* cubic Li2TlP (Fm-3m, no. 225): MACE-MPA-0 (machine-learned potential) lowest optical phonon at the zone centre (negative if imaginary) 85.68 cm⁻¹